- Co2Pt2Cu in No. 44: EAM (force field) lowest zone-center optical phonon frequency (negative if imaginary) 71.94 1/cm
- C2H6Mg in P21/c, on the lattice of C2H6Zn: DD-RSH-CAM theoretical VBM–CBM gap 5.21 eV
- Pb5Sn2S7 in No. 12, at 2 GPa: HSEsol E_onset (α = 10 μm⁻¹) 1.494 eV, reflectivity at 589 nm 44.57 %, index of refraction n for 589 nm light 4.597, extinction coefficient k at 589 nm 1.360, index of refraction n for 193 nm light 0.896, extinction coefficient k at 193 nm 1.842
- MnAl12 in Im-3, +1.5% uniaxial strain along [111]: PBEsol atomic volume 15.9 Å³/atom
- Sc3Ni4Zn2 in C2/m, on the lattice of Sc3Pd4Zn2: PET-OMat-S (machine-learned potential) isotropic shear modulus μ (Hill approximation) 21.83 GPa, aggregate Young's modulus Y (VRH) 55.81 GPa, Poisson's ratio (Hill) 0.278, polycrystalline longitudinal sound velocity 3.649 km/s, transverse sound velocity vt of the polycrystalline aggregate 2.022 km/s, ΘD (elastic) 259.3 K
- NbSn3Se7Te in No. 156: rev-vdW-DF2 formation energy from the elements -0.25 eV/atom
- Cu2CdGeS3Se in No. 8: PET-OMat-S (machine-learned potential) lowest zone-center optical phonon frequency (negative if imaginary) 50.78 1/cm
- Cd2Hg2STe3 in No. 160: r2SCAN formation energy from the elements -0.36 eV/atom
- Pb2Hf2ZrO8 in No. 12, at 20 GPa: MGGAC E_onset (α = 10 μm⁻¹) 3.984 eV, reflectivity at 589 nm 15.32 %, index of refraction n for 589 nm light 2.287, extinction coefficient k at 589 nm 0.000, index of refraction n for 193 nm light 2.711, extinction coefficient k at 193 nm 0.849
- Mn2Mo in No. 194: SevenNet-0 (machine-learned potential) (remark: without LO-TO splitting) maximum zone-center phonon frequency (no LO-TO splitting) 296 1/cm
- TiCo in No. 221, -3.6% uniaxial deformation along [111]: MEAM (force field) atomic volume 12.2 Å³/atom
- UAuSb2 in No. 129: r2SCAN+SOC density of electronic states g(E) within roughly 0.4 eV on either side of the Fermi level 0.721 states/eV per atom, highest spin magnetic moment among all atomic sites 2.343 μB, highest atom-resolved orbital moment mL in absolute value 1.770 μB
- C2H10N2Se5 in No. 18: vdW-DF2 theoretical direct gap Eg,dir 0.771 eV
- Hg2Zn2STe3 in R3m: r2SCAN formation energy from the elements -0.35 eV/atom
- carbon dioxide-III in No. 64: PBEsol+D3 electron band mass 1.71 m_0
- RbBi2NbSe6 in No. 12: PBEsol atomic volume 29.7 Å³/atom
- C2H8N2 in No. 14, at 2 GPa: TASK theoretical direct gap Eg,dir 6.484 eV
- HfTiBr6 in No. 162: rev-vdW-DF2 atomic volume 29.0 Å³/atom
- AsSb2Se4 in No. 166: r2SCAN+rVV10 atomic volume 25.5 Å³/atom
- RbK4CuAs2 in R-3m, on the lattice of RbK4CuSb2: PBEsol isotropic shear modulus μ (Hill approximation) 4.05 GPa, aggregate Young's modulus Y (VRH) 10.33 GPa, elastic tensor component C11 20.52 GPa, elastic tensor component C12 9.04 GPa, elastic tensor component C13 3.22 GPa
- ZrTiN2 in No. 12: r2SCAN cell parameter a 10.38 Å, b 3.133 Å, cell parameter along the c axis 5.444 Å, crystal density 6.362 g cm⁻³, average nearest-neighbor distance ⟨dNN⟩ 2.161 Å, ∠(a, c) of the conventional cell 99.97 degrees
- BaCd2P2 in No. 164, -3% biaxial strain parallel to (11-20): PET-OMAD-S (machine-learned potential) atomic volume 23.8 Å³/atom
- BaMnNiAs2 in No. 119, parallel spins: LDA net magnetic moment μ 0.00 μ_B/atom
- Mg6FeCoC8 in P-1: PET-OMat-S (machine-learned potential) (remark: without LO-TO splitting) maximum zone-center phonon frequency (no LO-TO splitting) 1587 1/cm
- Nb3Cr in No. 12: AM05 density of electronic states g(E) within roughly 0.2 eV on either side of the Fermi level 1.008 states/eV per atom, Fermi-surface average of vF 4.154 10⁵ m/s
- In3N2Sb in P31m: PBEsol density of electronic states g(E) within roughly 0.4 eV on either side of the Fermi level 0.222 states/eV per atom
- rock-salt thallium monochloride, ε_biax = +2% in the (110) plane, all other strains zero: GAM (remark: without LO-TO splitting) maximum zone-center phonon frequency (no LO-TO splitting) 57 1/cm [observed: unstrained TlCl (Pm-3m): zone-centre TO phonon 63 cm⁻¹ (infrared reflectivity oscillator fit)]
- Na2H16SO12 in No. 2, ε_biax = +2.25% in the (001) plane, all other strains zero: HSE06+D3 average nearest-neighbor distance ⟨dNN⟩ 1.146 Å, min. Na–1NN distance 2.363 Å, distance from Na to its farthest first-shell neighbor 2.665 Å
- Cs2YScS4 in P-3m1: PBEsol lowest zone-center optical phonon frequency (negative if imaginary) 50.19 1/cm, ⟨ε∞⟩ 5.709, long-wavelength index of refraction (isotropic average) 2.389, signed birefringence (nε − nω) -0.181
- URh2Ge2 in No. 69: MACE-MPA-0 (machine-learned potential) atomic volume 17.7 Å³/atom
- Ca2NF (calcium nitride fluoride) in No. 227: r2SCAN formation energy from the elements -2.28 eV/atom
- Ga4NAs3 in No. 8, at 10 GPa: LDA atomic volume 17.4 Å³/atom